Calculated properties

1. AlZn2Ag4 (Cmmm, orthorhombic), substitutional In on the Al site (In_Al), 1/4 substitution: SOGGA11 (remark: doubtful) N(E) within ~0.4 eV of E_F 0.281 states/eV per atom
2. BiGaIn6 (P4/mmm, tetragonal), substitutional Pb on the In site (Pb_In) (next to 4 Ga and 8 In), 1/24 substitution: DFT (LDA) N(E) within ~0.4 eV of E_F 0.481 states/eV per atom
3. ordered W0.5Mo0.5Te2 (Pmn2_1, orthorhombic), substitutional As on the Te site (As_Te) (site 1 of 4), dopant: As, 12.5%: rev-vdW-DF2 N(E) within ~0.4 eV of E_F 0.363 states/eV per atom
4. MoNbTa2Se8 (P-6m2, hexagonal), substitutional Bi on the Ta site (Bi_Ta), dopant: Bi, 25%: hybrid DFT (HSE06) N(E) within ~0.4 eV of E_F 0.438 states/eV per atom